| Compound | Case | Theory | Remark | ΔE<sub>B</sub>(Br 3d5/2) relative to Si-bonded Br in SiBr<sub>4</sub> gas with the surface's pre-adsorption work function added [eV] |
|---|---|---|---|---|
| bare Cu(111) surface | Br atom (in Br3Si; bonded to Si, and to Cu of the surface; one of 2 alike) of reacted SiBr4 (split into Br3Si (on Cu) and Br (on Cu)), coverage 1.14 per nm² | RPBE ΔSCF on r2SCAN+rVV10 geometries | not checked against measurements; other products may be lower | -2.75 |